{"formula": "orthorhombic MoTa2Si", "sg": "Ama2", "xc": "HSE", "volume [Å³ per atom]": 15.8}
{"formula": "orthorhombic TaNb3AsBi3", "sg": "Pmm2", "case": "under uniaxial strain of -2.4% in the [010] direction", "xc": "HISS", "volume [Å³ per atom]": 20.9}
{"formula": "rhombohedral GaTi2N", "sg": "R3m", "xc": "r²SCAN", "volume [Å³ per atom]": 12.9}
{"formula": "orthorhombic AlInBSb3", "sg": "Pmn21", "xc": "r2SCAN+D3(BJ)-ATM", "volume [Å³ per atom]": 26.6}
{"formula": "hexagonal In3AgIrTi3", "sg": "P-6", "xc": "vdW-DF-cx", "volume [Å³ per atom]": 18.2}
{"formula": "cubic CoCu3", "sg": "Pm-3m", "xc": "GGA-PBEsol", "volume [Å³ per atom]": 11.1}
{"formula": "tetragonal Cu3Fe2", "sg": "I4/mmm", "xc": "GGA-PBEsol", "volume [Å³ per atom]": 11.3}
{"formula": "Ba3CaO4", "sg": "Cmmm", "xc": "PET-MAD-S 1.6 (machine-learned potential)", "volume [Å³ per atom]": 19.4}